First-principles data

rutile TiO2 (P4_2/mnm), Cu(Ti) center, charge 0, spin 3/2, about C1 symmetry, nucleus: O with 1 Cu at 1.97 Å and 2 Ti at 2.14 to 2.17 Å, 1.97 Å from the atom with the most spin by r2SCAN on HSE06 geometries (remark: a lower, rearranged state exists) → quadrupole coupling eQVzz/h of ¹⁷O -11.2 MHz, net spin on the atom (in its Voronoi cell) 0.963 electrons
corundum (Al2O3), Si(Al) center, charge 0, spin 1/2, about C3 symmetry, nucleus: O with 1 Si at 1.73 Å and 3 Al at 1.88 to 2.10 Å, 1.73 Å from the atom with the most spin, mean of 3 alike by r2SCAN on HSE06 geometries (remark: this charge is never the stable one; the sign means little, as η is near 1) → quadrupole coupling eQVzz/h of ¹⁷O -2.97 MHz